We ran r2SCAN+rVV10 on CCl4 adsorbed on α-cristobalite SiO2(101) with 4.9 × 10¹⁴ single silanols per cm² (0.61 intact molecules per nm²) and found that its E_def,surf is 0.07 eV, its adsorbate strain energy (distortion/interaction analysis) is 0.00 eV, its adsorbate-slab interaction energy, excluding deformation energies is -0.49 eV, its nonlocal dispersion component of E_ads is -0.26 eV, its ΔZPE_ads is 0.01 eV and its highest-frequency harmonic mode of the adsorbate is 759 1/cm.
We ran r2SCAN+rVV10 on imidazole adsorbed on hydroxylated α-Al2O3(0001), with 15.3 bridging OH per nm² (coverage 0.73 per nm², intact) and found that its E_def,surf is 0.07 eV, its adsorbate strain energy (distortion/interaction analysis) is 0.04 eV, its adsorbate-slab interaction energy, excluding deformation energies is -0.80 eV and its nonlocal dispersion component of E_ads is -0.28 eV.
We ran r2SCAN+rVV10 on RuCp2 adsorbed on bare monoclinic HfO2(-111) (0.76 intact molecules per nm²) and found that its E_def,surf is 0.13 eV, its adsorbate strain energy (distortion/interaction analysis) is 0.02 eV, its adsorbate-slab interaction energy, excluding deformation energies is -1.09 eV and its nonlocal dispersion component of E_ads is -0.53 eV.
We ran r2SCAN+rVV10 on EtSH adsorbed on Si(100)-(2×1), with one NH2 and one H on each dimer, and every NH2 on the same side of the row (0.85 intact molecules per nm²) and found that its E_def,surf is 0.04 eV, its adsorbate strain energy (distortion/interaction analysis) is 0.00 eV, its adsorbate-slab interaction energy, excluding deformation energies is -0.44 eV and its nonlocal dispersion component of E_ads is -0.22 eV.